Computed values

When neutral Pt on the Co site (PtCo) in PtCo2Y5 (Fmmm) (supercell of 32 atoms) is calculated with HSE06, the near-Fermi-level density of states (DOS, window half-width ≈ 0.4 eV) is 0.672 states/eV per atom.
When VNb4Ge3 (I4/mcm) is calculated with HSE12s, the near-Fermi-level density of states (DOS, window half-width ≈ 0.4 eV) is 0.433 states/eV per atom.
When a substitutional N impurity at the O site (NO) (6-fold site) in Bi4Ca10O3 (I4/mmm) (substitution level 1/6) is calculated with PBEsol (remark: doubtful), the near-Fermi-level density of states (DOS, window half-width ≈ 0.4 eV) is 0.399 states/eV per atom.
We ran HSE06 on a neutral Ni vacancy (site 2 of 3) in Ca2Ni4ZnP3 (P-4m2) (30-atom cell) and found that its near-Fermi-level density of states (DOS, window half-width ≈ 0.4 eV) is 0.338 states/eV per atom.
We ran r2SCAN+rVV10 on a neutral B-on-Mn antisite in TaMnB4 (P6/mmm) (48-atom cell) and found that its near-Fermi-level density of states (DOS, window half-width ≈ 0.4 eV) is 0.252 states/eV per atom, its degree of spin polarisation around EF is -5.34 % and its largest single-site spin moment (m_max) is 2.982 μ_B.
We ran HSE06 on InPdTiZr (P4mm) and found that its near-Fermi-level density of states (DOS, window half-width ≈ 0.4 eV) is 0.784 states/eV per atom.
When a substitutional B impurity at the C site (BC) in Sc2C (P-3m1) (substitution level 1/9) is calculated with PBEsol, the near-Fermi-level density of states (DOS, window half-width ≈ 0.4 eV) is 0.848 states/eV per atom.
When a substitutional As impurity at the Ge site (AsGe) (site 1 of 2) in La8Ge5Sn (I-4) (substitution level 1/10) is calculated with r2SCAN+SOC, the near-Fermi-level density of states (DOS, window half-width ≈ 0.4 eV) is 0.551 states/eV per atom.